Compound; Symmetry; Functional; Result
Al1 Co1 Mn1 Ru1; F-43m; r2SCAN meta-GGA; "first-neighbor distance r(Co–Al) 2.54 Å; first-neighbor distance r(Mn–Co) 2.54 Å; first-neighbor distance r(Mn–Ru) 2.54 Å"
Bi1 Mg2 Pd1; Pmma; r2SCAN meta-GGA; "first-neighbor distance r(Mg–Pd) 2.74 Å; nearest-neighbour spacing d(Bi–Bi) 3.10 Å"